Computed values

| compound | symmetry | system | functional | result |
|---|---|---|---|---|
| (010)-oriented ordered Sn<sub>0.5</sub>Si<sub>0.5</sub>O<sub>2</sub> surface | Cmmm, No. 65 | 9.8 Å thick film | MACE-MPA-0+D3(BJ) (machine-learned potential) | surface energy γ 1.57 J/m² |
| (110)-oriented Na<sub>2</sub>CdPb surface | F-43m, No. 216 | 10.6 Å thick film | DFT-PBE | work function 3.04 eV |
| (010)-oriented monoclinic CuF<sub>2</sub> surface | - | 4.6 Å thick film | r²SCAN+D3(BJ) | work function 7.35 eV |
| (11-20)-oriented ordered Mg<sub>0.5</sub>Zn<sub>0.5</sub>S<sub>0.75</sub>Se<sub>0.25</sub> surface | P3m1, No. 156 | 7.9 Å thick film | DFT-PBEsol | surface energy γ 0.50 J/m² |
| Na4SeSO8 | F222 | - | PBE+D3(BJ) | calculated bandgap energy 4.09 eV |
| ordered GaTe<sub>0.5</sub>Se<sub>0.25</sub>S<sub>0.25</sub> | P3m1, No. 156 | Ge<sub>Ga</sub> (site 1 of 4), substituted fraction x = 1/16 | PBE+D3(BJ) | lattice constant a 3.919 Å; c-axis lattice parameter 16.16 Å; average nearest-neighbor distance at the 4-coordinate dopant site 2.519 Å; relative variation of the volume per atom 0.470 % |
| ordered CdS<sub>0.5</sub>Se<sub>0.5</sub> | Pmc2<sub>1</sub>, No. 26 | - | PET-OMat-S (machine-learned potential) | average volume per atom 28.0 Å^3/atom |
| In3PAsSb | P3m1 | (11-20) surface, 8.7 Å film | PBE+D3(BJ) | IP 4.79 eV |